Q: What does r2SCAN meta-GGA give for α-YAl₃?
A: The cell parameter a is 6.301 angstrom and the unit cell dimension c is 4.565 angstrom.
Measurements on it find a = 6.276, c = 4.582 Å (Ni3Sn type, single crystal, X-ray diffraction).